| Compound | System | Theory | HSE06-D4 adsorption energy of H2O [eV] | HSE06-D4 adsorption energy of NH3 [eV] | H2O adsorption energy minus NH3 adsorption energy using HSE06 with Grimme's D4 dispersion correction [eV] |
|---|---|---|---|---|---|
| spiroffite-type Co2Te3O8 | (111) slab | the study of adsorption in HSE06+D4 (starting from r2SCAN's structures) | -0.92 | -1.02 | 0.10 |